1. alpha-germanium, sulfur substitutional (S_Ge), at the measured lattice, charge +1, Td symmetry: PBEsol (remark: the cell may be too small) mean distance from S to 4 Ge neighbours (for the defect's S, 64-site cell, one k-point) 2.509 Å